Compound, Symmetry, Functional, Result
cubic Rb₂NaFeF₆, Fm-3m, r2SCAN+U, shear modulus μ 28.4 GPa; elastic modulus (E) 71.1 GPa; Poisson ratio (ν) 0.25; mass density 4.01 g cm⁻³; bulk modulus 47.8 GPa; universal anisotropy index A^U 0.02
tetragonal Rb₂CuAuF₆, I4/mmm, r²SCAN, mean atomic volume 16 Å3/atom
orthorhombic Pt₅AuZn₂, Pbam, r²SCAN, computed band-gap energy (incl. SOC) 0.00 eV
orthorhombic BiMnSn₂Se₅, Cmc2₁, r2SCAN+rVV10, barycentre of the filled part of the Sn 5s band referenced to the Fermi energy -5.73 eV; 5p-projected electron count per Sn site in the occupied bands 1.9; 4p-projected electron count per Se site in the occupied bands 4.5; barycentre of the filled part of the Se 4p band referenced to the Fermi energy -2.53 eV
tetragonal UBiSb, P4/nmm, r2SCAN+rVV10, mean atoms-in-molecules (AIM) basin volume for U 23.5 Å^3; mean atoms-in-molecules (AIM) basin volume for Bi 29.4 Å^3; mean atoms-in-molecules (AIM) basin volume for Sb 34.6 Å^3
stoiberite (Cu₅V₂O₁₀), -, r²SCAN, total magnetic moment per atom 0.1 μB per atom
tetragonal CaHf₄Ir₅, P4/mmm, r²SCAN, computed band-gap energy (incl. SOC) 0.00 eV
monoclinic C₁₂H₁₂Cl₂GaN, P2₁, r2SCAN+rVV10, enthalpy of formation -0.2 eV/atom